First-principles data

1. GeTe2 (P41212): DFT (r2SCAN) (remark: doubtful) static dielectric constant κ 14.8
2. Hg₇S₂Se₂Te₃ (R3m, #160): DFT (r2SCAN) lowest zone-centre optic mode frequency (negative when imaginary) 11.22 cm⁻¹
3. copper germanium telluride (Imm2, #44), -2.25% strain applied along the [001] axis: DFT (r2SCAN) (remark: without LO-TO splitting) highest-frequency Γ mode without LO–TO splitting 220 cm⁻¹
4. CaSn₂O₅ (C2/c, #15): DFT-PBEsol lowest zone-centre optic mode frequency (negative when imaginary) -69.79 cm⁻¹, relative permittivity εr (electronic contribution, averaged over directions) 4.191, long-wavelength index of refraction (isotropic average) 2.047
5. BaSrAg2SbAs (C2/m): HISS calculated E_gap 0.77 eV
6. Ca₂SnGeSe₄ (P2/m, #10): MACE-MPA-0 (machine-learned potential) shear modulus (VRH average) 27.52 GPa, Young's modulus (Voigt–Reuss–Hill average) 70.09 GPa, isotropic Poisson ratio (VRH) 0.274, longitudinal wave velocity of the polycrystalline aggregate 4.382 km s⁻¹, transverse elastic wave velocity in the polycrystal 2.446 km s⁻¹, θD from elastic constants 271.9 K
7. SrNiH₆ (R-3m, #166): rSCAN cell volume per atom 9.3 Å³ per atom
8. AuGaSSe (R3m, #160), at the lattice parameters of InGaSSe: r2SCAN+D4 N(E) within ~0.2 eV of EF 0.557 states/eV per atom